Calculated properties

HfO2 (space group Pca21), Mg on Hf's site next to Mg on Hf's site, charge -1, spin 1/2, about C1 symmetry, nucleus: Mg with 7 O at 1.95 to 2.35 Å, part of the defect, 2.06 Å from the atom with the most spin by r²SCAN on HSE06 geometries (remark: this charge is never the stable one; the electron may be partly the host's own) => net spin within the atom's Voronoi cell -0.002 electrons